Simulation summary

DFT (LDA) predicts that La-substituted polar orthorhombic ZrO2 with La on 6.25% of cation sites and 1.56% of the O sites vacant to compensate it (coherently strained (111) film, 0% biaxial, disorder represented by one Zr30La2O63 quasirandom cell, single ferroelectric domain, 1-axis long, 3-axis parallel to the fluorite-referenced polarization) (remark: not checked against measurements) has a piezoelectric charge constant d33,f of a clamped film, perpendicular to the film plane of -2.59 pm/V.
PBE0-D3(BJ)//ωB97X-D3(BJ) gives the vapor-phase ligand metathesis of MoO2I2 with AlH(CH3)2 giving MoH(O)2I and Al(CH3)2I (remark: not checked against measurements) a ΔH of reaction at 298 K of -25.2 kJ mol⁻¹.
transition-state theory on optB88-vdW//r2SCAN+rVV10 (no better than guessing on published processes) predicts that the initial uptake of MoO2Cl2 with no inhibitor on bare NiAl(110) vs. amorphous HfO2 (6.7 OH nm⁻²) (partial pressure of the precursor: 10 Pa) (remark: r2SCAN+rVV10 missed its lab check on sticking probabilities; first steps on ideal surfaces, not a film's selectivity; one patch of a glass that a learned potential made; this approach missed its lab check on selectivity; uptake on NiAl(110) may be too high) has a log10 of the uptake rate on NiAl(110) over that on HfO2 at 250 °C of 0.0 and a log10 of the uptake rate on NiAl(110) over that on HfO2 at 400 °C of -0.7.
r2SCAN ΔSCF on r2SCAN+rVV10 geometries gives a surface O atom (bonded to 3 Hf, and to Mo of the adsorbate; 1.0 Å below the adsorbate-free surface's top heavy atom) beside the adsorbed product of the step O-H* + MoCl5 → O-MoCl4* + HCl on hydroxylated monoclinic HfO2(-111), with 2.3 terminal OH and 2.3 bridging OH per nm² (coverage 0.76 per nm²) (remark: its lab check passed, but had no case like this; the product may have lower forms) a binding energy Eb of the oxygen 1s level with respect to the vacuum level of the surface without adsorbates (calibrated to one measured line) of 535.61 eV, a ΔBE(O 1s) vs. the substrate peak of 0.41 eV, an initial-state part of BE(O 1s) − BE(substrate O 1s) of 0.59 eV and a final-state (screening) contribution to the O 1s binding energy shift from the substrate line of -0.18 eV.
r2SCAN+rVV10 predicts that wurtzite-structure AlN with 4.17% of its cation sites occupied by Y (zero stress, one Al46Y2N48 special quasirandom structure (SQS)) has a mean net Bader charge of Al of 2.50 e, a mean net Bader charge of Y of 1.97 e and a mean net Bader charge of N of -2.48 e.
DFT-r2SCAN predicts that Mo-for-Co substitution at the Σ11 (113)[1-10] symmetric tilt grain boundary in cubic fluorite-type CoSi2 (most stable site, solute coverage of 1 atom per 0.94 nm²) has a shortest Mo–Si interatomic distance involving the solute of 2.48 angstrom, a shortest Mo–Co interatomic distance involving the solute of 2.80 angstrom, an atomic magnetic moment of the Mo solute, Hirshfeld partitioning of 0.00 Bohr magnetons and an atomic volume of the Mo solute (Voronoi) of 13.9 Å^3.
rev-vdW-DF2//r2SCAN+rVV10 predicts that the etch step *GaCl + *N + HF(g) + H2O(g) → *GaCl-F + *N-H + H2O(g) (HF splitting its H-F bond over GaCl and N, with H2O as the proton's relay) on GaN(0001), with three Cl for every four top Ga atoms (four-coordinate nitrogen site, initial bond distances to gallium 1.93, 1.94, 1.95 and 1.98 Å, 1.05 nm² cell) (remark: not checked against measurements; other bonds change too; the polar slab has an unscreened field) has an E_ads of both molecules together before reaction (negative if bound) of -0.97 eV.
RPBE on rescaled r2SCAN geometries gives the bound C–vacancy pair, with the vacancy on the Si site, in CoSi [P2_13] (relative to the defect-free crystal, C adjacent to 7 Co, CH4 as C source and H2 as by-product, pure Si as reservoir for the removed Si) (remark: not checked against measurements) a solution energy without ZPE correction of 5.24 eV and a solution energy E_sol with r²SCAN ZPE of 4.66 eV.
transition-state theory on r2SCAN+rVV10 predicts that the reaction O-H* + HfCp(OMe)3 → O-Hf(C5H5)(OMe)2* + MeOH (HfCp(OMe)3 = (cyclopentadienyl)trimethoxohafnium) on amorphous Ta2O5 film surface with an areal OH density of 4.7/nm² (1.27 nm² slab cell, gas phase at 10 Pa) (remark: not checked against measurements; one patch of a glass that a learned potential made; the slab has a lower form; with estimated vibrations) has an Arrhenius activation energy for desorption of the gaseous product at 250 °C of 1.03 eV, a log10 of the pre-exponential factor for product desorption in s⁻¹ at 250 °C of 19.7 and a 250 °C desorption rate constant of the gaseous product, as log10(k/s⁻¹) of 9.7.
HSE06-D3(BJ)//r2SCAN+rVV10 gives the reaction N-H* + MoO2Cl2 → N-MoO2Cl* + HCl (first ligand exchange) on AlN(10-10) with full NH2 coverage of the surface Al sites and full H coverage of the surface N sites (one per site) (surface cell area 0.93 nm²) (remark: r2SCAN+rVV10 missed its lab check on barriers; a lower path may exist) an activation energy from the adsorbed state of 0.66 eV, a relative energy of the transition state (zero = separated reactants) of -1.16 eV, a barrier for the back reaction of the adsorbed products of 0.62 eV and an overall barrier height, largest energy difference between any state and a later, higher one, counting desorption of 1.40 eV.
scalar-relativistic CCSD(T) gives the Cl–V pair (neutral atoms, isolated) (zero of energy at infinitely separated atoms, lowest electronic state obtained) (remark: not checked against measurements) a pair potential V(r) at r = 0.2 Å of 7567.2 eV, a pair potential V(r) at r = 0.25 Å of 4856.0 eV, a pair potential V(r) at r = 0.3 Å of 3194.1 eV, a pair potential V(r) at r = 0.35 Å of 2176.8 eV, a pair potential V(r) at r = 0.4 Å of 1541.5 eV and a pair potential V(r) at r = 0.45 Å of 1119.0 eV.
r2SCAN+rVV10 predicts that SiI4 adsorbed on Ru(0001), with a full layer of H in fcc hollows (coverage 0.99 per nm², intact) (remark: not checked against measurements; at best metastable, as a reacted form is lower in r2SCAN+rVV10) has an adsorption energy E_ads (negative = exothermic) of -0.67 eV.
HSE06 on r2SCAN geometries predicts that a Zn atom (bonded to 4 O; 3.47 Å from the defect) at an O vacancy (charge 0; the missing O was bonded to 1 In, 1 Ga and 2 Zn; nearest metals Ga at 1.5 Å, In at 2.0 Å, Zn at 2.1 Å, Zn at 2.8 Å and Zn at 2.9 Å) in In-Ga-Zn oxide (amorphous, 5:1:6 metal atomic ratio) (remark: such values missed their lab check; a learned potential made the glass) has a ⁶⁷Zn quadrupolar coupling constant C_Q of -16.6 MHz.
r2SCAN + harmonic transition-state theory gives regular O atom near the a-Al2O3/a-InGa3Zn2O8 interface (1.2 Å into the amorphous Al2O3 from interface 2, total charge +1, reaction: O-H → H on another O, sought towards the channel's middle) (remark: one path at one site in one model; the products have a lower arrangement; only H's modes are counted; no tunnelling; not checked against measurements) a reverse H/D kinetic isotope effect at 125 °C of 3.3 and a reverse H/D kinetic isotope effect at 400 °C of 2.3.
r2SCAN+rVV10//rev-vdW-DF2 predicts that HCN adsorbed on Al3Sc(111) exposing both Al and Sc atoms (remark: the same calculation in rev-vdW-DF2 missed its lab check on binding energies) has a harmonic Gibbs free energy of adsorption at 10 Pa and 200 °C of -0.72 eV, a harmonic Gibbs free energy of adsorption at 10 Pa and 300 °C of -0.46 eV and a harmonic Gibbs free energy of adsorption at 10 Pa and 400 °C of -0.21 eV.
transition-state theory on rev-vdW-DF2//r2SCAN+rVV10 gives the reaction [C5H4N]* + Ru(EtCp)2 → EtCp* + [C5H4N]Ru(EtCp)* (Ru(EtCp)2 = bis(ethylcyclopentadienyl)ruthenium) at a full inhibitor layer of pyridine (bound by pyridine → C5H4N* + ½ H2; 4.7 per nm²), less one molecule per cell, on Cu (111), bare (1.48 nm² slab cell, gas phase at 10 Pa) (remark: not checked against measurements; from a constrained structure, not a true saddle; with estimated vibrations) a log k (base 10, k in s⁻¹) for the surface reaction from the adsorbed state at 250 °C of -32.5.
ωB97M-V//r2SCAN+rVV10 predicts that the ligand transfer F* + Hacac → acac* + HF, which hands acac to a top Y atom (originally bonded to 8 F) on YF3(010) (surface unit cell of 1.66 nm²) (remark: not checked against measurements) has an adsorption energy of the unreacted molecule (negative = exothermic) of -1.43 eV, a reaction energy ΔE = E(separated products) − E(separated reactants) of -0.13 eV, an E(adsorbed products) − E(separated reactants) of -0.93 eV and an E_des(product) of 0.80 eV.
transition-state theory on optB88-vdW//r2SCAN+rVV10 gives bis(tert-butylimido)bis(dimethylamido)molybdenum adsorbed on a full inhibitor layer of trimethoxy(propyl)silane (bound by Si(nPr)(OMe)3 → SiC5H13O2* + CH3O*; 1.7 per nm²), less one molecule per cell, on clean TiN(100) surface (1.78 nm² slab cell, gas phase at 10 Pa) (remark: not checked against measurements; with estimated vibrations) a log10 θ_mol,eq (fractional, non-reactive) at 250 °C of -11.3.
DFT-r2SCAN predicts that an iron substitutional on silicon (Fe_Si) in sinoite (Si2N2O) (charge-state-specific ground-state geometry) (remark: the supercell may bias an open shell's anisotropy; not checked against measurements) has a lowest eigenvalue of the elastic dipole tensor in charge state 0 (positive for lattice expansion) of 0.5 eV, an intermediate eigenvalue of the elastic dipole tensor in charge state 0 (positive for lattice expansion) of 5.2 eV and a highest principal component of the elastic dipole tensor, P_max (charge state 0, positive for expansion of the host) of 6.7 eV.
a mean-field microkinetic model on rev-vdW-DF2 (worse than guessing on published processes) predicts that thermal ALD of Rh on Rh(111) from Rh(MeCp)(chd), then HCOOH (doses: 10 Pa for 2 s then 100 Pa for 10 s, with 5 s purges, chd: 1,3-cyclohexadiene) (remark: this model missed its lab check; the model has no sink for the precursor's carbon, so any that stays limits growth; self-limited growth, with solid C favoured) has a net GPC (Rh, 400 °C) of 0.16 atoms/nm².
r2SCAN+rVV10 gives wurtzite-structure Al0.67Sc0.33N with 12.5% cation-site occupancy by germanium and 4.17% charge-compensating metal-site vacancies (zero stress, one Al24Sc16Ge6N48 special quasirandom structure (SQS)) a mean basal-plane Born effective charge of N (⊥ c) of -2.74 e and an average Born effective charge of N along the c axis of -2.90 e.
r2SCAN with semicore states gives an O atom (bonded to 3 Ga at 1.87 to 1.89 Å) in non-crystalline InGaZnO4 formed by cooling at 270 kelvin per picosecond (quenched structure 5, no defects) (remark: such values missed their lab check; a learned potential made the glass) an oxygen-17 quadrupolar coupling C_Q of 5.05 MHz.
r2SCAN+rVV10 gives the reaction Hacac → acac* + H* (by O-H scission, opening one of the surface's Si-N bonds; Hacac = acetylacetone (enol)) on β-Si3N4(0001) with 6.0 OH/nm² and 6.0 NH/nm² (1.50 nm² surface unit cell) (remark: this method missed its lab check on barriers; the slab has a lower form) an activation barrier from the adsorbed state of 2.08 eV and a ΔETS (vs. separated reactants) of 1.27 eV.
transition-state theory on r2SCAN+rVV10 predicts that the reaction O-H* + HfCl4 → O-HfCl3* + HCl at a full inhibitor layer of 3-hexyne (bound by hexyne + H* → C6H11*; 2.7 per nm²), less one molecule per cell, on amorphous TiO2 with 4.1 OH per nm² (1.46 nm² cell, gas at 10 Pa) (remark: not checked against measurements; an unconfirmed saddle; one patch of a glass that a learned potential made; the separated products may be too high; with estimated vibrations) has a lg(r_net / s⁻¹) per site, competing pathways excluded, T = 150 °C of -3.2, a lg(r_net / s⁻¹) per site, competing pathways excluded, T = 250 °C of 0.3 and a lg(r_net / s⁻¹) per site, competing pathways excluded, T = 350 °C of 2.6.